Simulation summary

Crystal & Symmetry & Case & Functional & Remark & ΔE‡_diss from H₂(g) (r²SCAN) [eV] & r2SCAN H₂* dissociation barrier [eV] & Transition-state (TS) energy for H₂ splitting at the r2SCAN level [eV] \\
\hline
tetragonal ScRu₂Si₂ & I4/mmm, tetragonal & (001) surface & DFT (r2SCAN) & on (001), next to Sc and Si & 0.35 & 0.56 & 0.35 \\